Simulation summary

Ag₃PO₄ (silver(I) phosphate) (P4̄3n) | HSEsol | theoretical energy gap 1.7 eV